First-principles data

Calculations on bismuth pyrotitanate (Bi2Ti2O7) [Ima2, no. 46] with r2SCAN yield a hole effective mass along b of 3.7 mₑ, an effective hole mass along the crystallographic c axis of 4.0 mₑ and a mh* along a of 4.7 mₑ.

Calculations on Mn2Sc [Cmcm, no. 63] with r2SCAN yield a ρλ product along the least favorable axis of 35.9 ×10⁻¹⁶ Ω m² and a degree of transport spin polarisation of 39 %.

Calculations on LiNa2B5P2O14 [P21/m, no. 11] with r2SCAN yield an electron effective mass of 0.66 mₑ.

With r2SCAN+U, we obtain for monoclinic trirutile Ta2CrO6 an elastic constant C44 of 83.8 GPa, an elastic constant C55 of 83.6 GPa, an elastic constant C66 of 136 GPa, an elastic constant C15 of -13.1 GPa, an elastic constant C25 of -5.6 GPa and an elastic constant C35 of -24.3 GPa.